| Crystal | Symmetry | System | Functional | Remark | Result |
|---|---|---|---|---|---|
| Sr$_2$H$_4$SeS$_3$ | Cm, No. 8 | uniaxial [001] strain of -3% | evGW0@PBEsol | - | theoretical electronic band gap 5.35 eV |
| Ti2AuB2 | Cmmm | - | PBEsol | - | θ$_D$ from elastic constants 574.2 K |
| PtSiS | Pca2$_1$, No. 29 | under 5 GPa | HSE06 | - | theoretical electronic band gap 1.94 eV |
| LaHfBiO$_6$ | P312, No. 149 | - | PBEsol | - | hole effective mass m$_h$* harmonically averaged over directions 4.264 m_e; Hill-averaged shear modulus G$_H$ 48.09 GPa; VRH-averaged elastic modulus E 127.7 GPa; c$_{11}$ 222.9 GPa; c$_{12}$ 119.3 GPa |
| LuCoH$_6$ | R$\bar{3}$m, No. 166 | under biaxial strain of +2.25% in the (0001) plane, other dimensions fixed | HSE06 | - | theoretical E$_g$ (direct) 3.425 eV |
| LiBSe$_2$ | I$\bar{4}$2d, No. 122 | - | PBEsol | without LO-TO splitting | highest Γ-point phonon frequency 614 cm-1 |
| CsSnGaF$_6$ | P1, No. 1 | uniaxial [001] strain of -1.2% | HSE06 | doubtful: this method may have relaxed the cell to another structure than the given one | theoretical electronic band gap 5.57 eV |
| AlBNP | Pmm2, No. 25 | biaxially strained by -2% in the (010) plane | r2SCAN | - | length of lattice vector a 2.741 Å; b 3.408 Å; cell parameter along the c axis 4.675 Å; theoretical density 3.146 g/cm³; mean distance to the closest neighbouring atom 1.785 Å; shortest Al–neighbor distance in the first coordination shell 1.907 Å |
| CaAg$_2$Zn$_2$ | I4/mmm, No. 139 | - | PBEsol | - | length of lattice vector a 4.171 Å; cell parameter along the c axis 11.17 Å; theoretical density 6.608 g/cm³; mean distance to the closest neighbouring atom 2.655 Å |
| La$_2$CaNi$_2$ | Cmmm, No. 65 | - | MACE-MPA-0 (machine-learned potential) | - | V/N 26.6 Å³/atom |
| CdZnIn$_4$O$_8$ | R3m, No. 160 | - | PBEsol | - | lowest optical phonon frequency at Γ (imaginary shown as negative) 77.47 cm-1; isotropic average of the lattice thermal conductivity tensor at 300 K 8.268 W m-1 K-1; phonon thermal conductivity κ$_{ph}$ in the plane normal to c at 300 K 8.841 W m-1 K-1; c-axis κ$_{lat}$ at 300 K 7.124 W m-1 K-1; orientation-averaged phonon thermal conductivity at 300 K for isotopically pure material 8.303 W m-1 K-1 |
| TaIrRhZn | I$\bar{4}$m2, No. 119 | uniaxial [001] strain of -0.75% | PBEsol | - | V/N 14.5 Å³/atom |